Ga2PAs (space group P3m1) by DFT (r2SCAN) → lowest zone-centre optic mode frequency (negative when imaginary) 70.99 cm-1, Tr(κ_L)/3 at 300 K 41.70 W/(m·K), κ_L (⊥ c, 300 K) 44.07 W/(m·K), c-axis lattice thermal conductivity at 300 K 36.97 W/(m·K), isotropic average of the lattice thermal conductivity tensor at 300 K in the absence of isotopic disorder 43.00 W/(m·K); vs experiment: GaP0.5As0.5 (alloy, F-43m): thermal conductivity 0.14 W/(cm K), or 14 W/(m K) (polycrystal, 273 K, Te-, Se- or Si-doped, n = 2-4e18 cm-3)
orthorhombic RuAl5 (space group Pmmm, No. 47) by PET-OMAD-S (machine-learned potential) → lowest zone-centre optic mode frequency (negative when imaginary) 126.1 cm-1
orthorhombic RuAu3 (space group Cmmm, No. 65) by PET-MAD-S 1.6 (machine-learned potential) → V/N 16.5 Å^3/atom
hexagonal Sc2Te (space group P63/mmc, No. 194) by DFT-PBEsol → elastic tensor component C33 137.5 GPa, elastic tensor component C44 40.01 GPa, polarization-averaged intraband plasma energy 2.409 eV, free-carrier plasma energy in the ab plane 2.196 eV, Drude plasma frequency for light polarized along c 2.787 eV, ⟨ρλ⟩ (orientational average) 13.74 10⁻¹⁶ Ω m²
tetragonal InGe2NbO8 (space group I-4m2, No. 119) by mBJ → computed E_g (direct) 4.026 eV
monoclinic Zr3S5Se (space group Cm, No. 8) by PET-MAD-S 1.6+D3(BJ) (machine-learned potential) (remark: without LO-TO splitting) → highest Γ-point phonon frequency 330 cm-1
rhombohedral FrOsF6 (space group R-3m, No. 166), under biaxial strain of +2% in the (10-10) plane by DFT (r2SCAN) → V/N 20.2 Å^3/atom
Mg2ScZrAu2Ag2 (space group P-4m2) by DFT (r2SCAN) → E_f -0.48 eV/atom
Ge5S4Te (space group I-4m2) by hybrid DFT (HSE06) (remark: doubtful: it relaxed to a cell whose proportions differ from the given one's by over 8%) → density of states within about 0.2 eV of the Fermi energy 0.317 states/eV per atom
tetragonal ordered Hf1.5Ti0.5Pd (space group P4mm, No. 99), under biaxial strain of -1.6% in the (001) plane by DFT (r2SCAN) → density of states within about 0.2 eV of the Fermi energy 0.661 states/eV per atom, total energy per atom referenced to zero strain 3.247 meV atom⁻¹, mean in-plane normal stress in the tension-positive convention -1.674 GPa
Ru2CuAl (space group Pmmm) by DFT (r2SCAN) → mass per unit volume 9.350 g/cm3, nearest-neighbor distance averaged over all atoms 2.565 Å, cell length a 2.968 Å, b 2.971 Å, lattice parameter c 5.895 Å, mean Ru-site bond distance (CN = 12) 2.696 Å
rhombohedral ordered Cd0.4Hg0.6Te (space group R3m, No. 160), under biaxial strain of -2% in the (0001) plane by DFT (r2SCAN) → out-of-plane strain ε_⊥ for the (0001) orientation 1.637 %
tetragonal TiNiCo5 (space group P4/mmm, No. 123) by WC → density of states within about 0.2 eV of the Fermi energy 1.316 states/eV per atom, spin polarization near the Fermi level -68.94 %, largest local magnetic moment (spin contribution) 1.600 Bohr magnetons
Ba4GeAs (space group P4/mmm) by DFT (r2SCAN) → density of states within about 0.4 eV of the Fermi energy 0.528 states/eV per atom, highest Γ-point phonon frequency of the simulation cell 130.0 cm-1
trigonal KYS2 (space group P-3m1, No. 164) by HSE06+BSE → lowest direct exciton binding energy 0.559 eV, first bright exciton energy E_X 3.492 eV, photon energy at which the absorption coefficient reaches 10 μm⁻¹ 3.341 eV, spectral reflectance at 589 nm 16.97 %, refractive index at 589 nm 2.401
tetragonal BaCaLa2Rh (space group P4/mmm, No. 123) by optB88-vdW → lowest zone-centre optic mode frequency (negative when imaginary) 35.52 cm-1
TiPdAu (space group I4mm), -0.5% biaxial strain in the (110) plane by hybrid DFT (HSE06) → computed band gap E_g 0.00 eV
tetragonal Sr2TiPtO6 (space group I4/m, No. 87) by hybrid DFT (HSE06) → V/N 12.0 Å^3/atom
tetragonal Y2Sc2CSb2 (space group I4/mmm, No. 139) by DFT (LDA) → V/N 21.2 Å^3/atom
trigonal Ba3Mg2Cu2P4 (space group P-3m1, No. 164) by evGW@r²SCAN → computed E_g (direct) 1.290 eV
tetragonal PdCuIn4 (space group I422, No. 97) by DFT (r2SCAN) → E_f -0.24 eV/atom
γ′-gallium selenide by HSE06+D3 → cell length a 3.771 Å, lattice parameter c 24.49 Å, mass per unit volume 4.913 g/cm3, nearest-neighbor distance averaged over all atoms 2.451 Å, distance from gallium to the closest atom in its first coordination shell 2.442 Å, longest Ga–neighbour distance in the first coordination sphere 2.460 Å; vs experiment: GaSe (hexagonal): density 5.03 g/cm³ (300 K)
tetragonal YCu2GeP (space group I4mm, No. 107) by hybrid DFT (HSE06) → density of states within about 0.2 eV of the Fermi energy 0.362 states/eV per atom
rhombohedral molybdenum trichloride (MoCl3) (space group R-3c, No. 167) by DFT (r2SCAN) (remark: not the ground state) → E_f -1.13 eV/atom; vs experiment: MoCl3 (phase not stated): formation enthalpy -92.5 kcal/mol (298 K)
rhombohedral CdInPSe (space group R3m, No. 160) by GAM (remark: without LO-TO splitting) → highest Γ-point phonon frequency 272 cm-1
NbPt2 (space group Immm) by WC → density of states within about 0.2 eV of the Fermi energy 0.548 states/eV per atom, mean Fermi speed 6.129 10⁵ m/s
orthorhombic Pb3HgSeTe3 (space group Amm2, No. 38) by hybrid DFT (HSE06) → E_f -0.39 eV/atom
tetragonal Zr3Pd4Bi4 (space group I-42m, No. 121) by hybrid DFT (HSE06) → E_f -0.73 eV/atom
Mg3Cd3S4Te2 (space group P3m1) by hybrid DFT (HSE06) → electron effective mass m* 0.21 m₀
tetragonal BeCu2Cl4 (space group I-42m, No. 121), external pressure of 4 GPa by DFT-PBEsol (remark: without LO-TO splitting) → highest Γ-point phonon frequency 570 cm-1
rhombohedral Ca2AuO2Br (space group R-3m, No. 166), under biaxial strain of -1.5% in the (0001) plane by DFT (r2SCAN) → static k value 8.4
orthorhombic Sr2CdSi (space group Amm2, No. 38) by DFT (r2SCAN) → mass per unit volume 4.112 g/cm3, nearest-neighbor distance averaged over all atoms 3.051 Å, cell length a 4.549 Å, b 4.724 Å, lattice parameter c 11.87 Å, mean Cd-site bond distance (CN = 2) 2.727 Å